{"compound": "fcc palladium", "method": "GGA-PBE", "C44 [GPa]": 69.88, "experiment": "C44 = 71.6 GPa (fcc)"}